Simulation summary

* CdHg3SeTe3 in P4/mmm: PET-OMat-S (machine-learned potential) lowest optical phonon at the zone centre (negative if imaginary) -35.57 cm⁻¹